cubic yttrium oxide (Ia-3), N-Si pair (N_O–Si_Y), charge +3, spin 1/2, on the Y site with 6 O at a mean 2.28 Å, about C1 symmetry, nucleus: Y with 6 O at 2.18 to 2.47 Å, 3.37 Å from the atom with the most spin by DD-PBE0 on HSE06 geometries (remark: the isotropic part lacks core polarization) => ⁸⁹Y isotropic hyperfine coupling constant -5.88 MHz, ⁸⁹Y dipolar hyperfine coupling constant T (A∥ = A_iso + 2T) -0.85 MHz